compound	case	method	ground-state partial charge on tellurium from Bader analysis [e]
cubic GaAs	As-Te pair ($\mathrm{As_{Ga}}$–$\mathrm{Te_{As}}$), charge +1, atom: Te with 3 Ga at 2.64 Å, part of the defect	r²SCAN	-0.47